We ran r2SCAN+rVV10 on Ag₄CuI₄Br in I4̄, #82 and found that its ΔEf is -0.3 eV per atom.

We ran optB86b-vdW on GeSe in Pmmn, #59 and found that its ΔEf is -0.2 eV per atom. As measured, GeSe (Pnma) has a formation enthalpy of -50.3 kJ/mol (298.15 K, fluorine combustion calorimetry).

We ran DFT-r2SCAN on SrLa₂O₄ in Pnma, #62 and found that its ΔEf is -3.4 eV per atom.

We ran r2SCAN+rVV10 on AlSnTe in R3̄m, #166 and found that its ΔEf is -0.2 eV per atom.

When Bi₃O₂S₂Cl in P4/nmm, #129 is calculated with r2SCAN+rVV10, the ΔEf is -1.1 eV per atom.

When HfRuSb in F4̄3m, #216 is calculated with r2SCAN+rVV10, the ΔEf is -0.6 eV per atom.

We ran DFT-r2SCAN on PbW₂O₇ in Fmm2, #42 and found that its ΔEf is -2.0 eV per atom.

We ran DFT-r2SCAN on PrHF₂ in I4/mmm, #139 and found that its ΔEf is -3.0 eV per atom.

We ran DFT-r2SCAN on RhIr₃Al₄ in P4/mmm, #123 and found that its ΔEf is -1.1 eV per atom.

We ran r2SCAN+rVV10 on K₂In₂Al₃F₁₃ in P1̄, #2 and found that its ΔEf is -3.4 eV per atom.

When ThTe₃ in Cmcm, #63 is calculated with rev-vdW-DF2, the ΔEf is -1.0 eV per atom.

We ran DFT-r2SCAN on LaMo₂Ru₂Si₂ in Cmmm, #65 and found that its ΔEf is -0.4 eV per atom.

We ran r2SCAN+D4 on CuNb₂Se₄ in P3m1, #156 and found that its ΔEf is -0.8 eV per atom.

When MoS₂ in P6̄m2, #187 is calculated with r2SCAN+D4, the ΔEf is -1.0 eV per atom. Measurements on MoS2 (2H, P63/mmc) find a formation enthalpy of -276.14 kJ/mol (298 K).

When BaZrSe₂ in P4/mmm, #123 is calculated with DFT-r2SCAN, the ΔEf is -1.4 eV per atom.

We ran HSE06+D3 on TlPb₂Br₅ in I4/mcm, #140 and found that its ΔEf is -1.0 eV per atom.

We ran r2SCAN+rVV10 on CsLiHf₂S₅ in C2/m, #12 and found that its ΔEf is -1.8 eV per atom.

When Ca₄RuRh₂H₁₂ in I4/mmm, #139 is calculated with DFT-r2SCAN, the ΔEf is -0.6 eV per atom.

We ran r2SCAN+rVV10 on Ca₅MgP₄ in P2₁/m, #11 and found that its ΔEf is -1.3 eV per atom.

When AuIrTe₄ in P3̄m1, #164 is calculated with r2SCAN+D4, the ΔEf is -0.1 eV per atom.

When half-Heusler YPdSb is calculated with DFT-r2SCAN, the ΔEf is -1.2 eV per atom.

We ran DFT-r2SCAN on Ba₃CaPt₂ in R3m, #160 and found that its ΔEf is -0.7 eV per atom.

We ran r2SCAN+rVV10 on β-Cu₂HgI₄ and found that its ΔEf is -0.2 eV per atom.

When Na₂Cd(CO₃)₂ in R3̄, #148 is calculated with HSE06+D3, the ΔEf is -1.7 eV per atom.

We ran HSE06+D3 on In2AsP in P3m1 and found that its ΔEf is -0.3 eV per atom.

When Cs2Na2HgSe2 in P3m1 is calculated with DFT-r2SCAN, the ΔEf is -1.0 eV per atom.

We ran DFT-r2SCAN on Pd2Hg2In in P4/mbm and found that its ΔEf is -0.3 eV per atom.

When Ag₂TeBr₆ in R3̄, #148 is calculated with r2SCAN+D4, the ΔEf is -0.4 eV per atom.

When Li₂PdIn in F4̄3m, #216 is calculated with DFT (LDA), the ΔEf is -0.5 eV per atom.

When CuZnGe in F4̄3m, #216 is calculated with DFT-PBEsol, the ΔEf is 0.0 eV per atom.

When Ba₂Pt in Pnma, #62 (no spin) is calculated with DFT-r2SCAN, the ΔEf is -0.7 eV per atom.

When Zr₈Zn in P6̄2m, #189 is calculated with r2SCAN+rVV10, the ΔEf is 0.0 eV per atom.